DFT results

| crystal | case | functional | remark | energy change from the stoichiometric interface (relative to N2 at 0 K, uncorrected) [eV per N added] |
|---|---|---|---|---|
| MFM capacitor at V = 0 (film: Pca21 Hf0.5Zr0.5O2 (001), both electrodes: TiN (111) with Ti termination) | single-domain ordered alloy with 8 cation layers, abrupt contacts to rock-salt TiN strained to the film's lattice, zero of polarization at cubic fluorite, polarized away from the top contact, where 1/2 N is added per outermost cation | spin-polarized r2SCAN+rVV10 on geometries relaxed without spin | not checked against measurements; the film became distorted at an interface; the reference film became distorted at an interface; includes any change in the interface's reconstruction | -3.84 |